{"compound": "SnS2O6", "space_group": "P-3m1", "method": "HSE06+BSE", "binding energy of the lowest Q = 0 exciton [eV]": 1.389, "E_X (lowest bright state) [eV]": 3.699, "E_onset (α = 10 μm⁻¹) [eV]": 3.516, "optical reflectance for 589 nm light [%]": 9.758, "index of refraction n for 589 nm light": 1.909}
{"compound": "AgNbWO6", "space_group": "P-42_1m", "method": "G0W0+BSE", "binding energy of the lowest Q = 0 exciton [eV]": 0.598, "optical reflectance for 589 nm light [%]": 18.16, "index of refraction n for 589 nm light": 2.485}